Calculated properties

crystal, system, functional, mixing enthalpy ΔH_mix with respect to Bi4S3Se3 and Sb4S3Se3 in the same 2D structure [meV/atom]
Bi3Sb5S6Se6, 2D sheet, rVV10, -5.450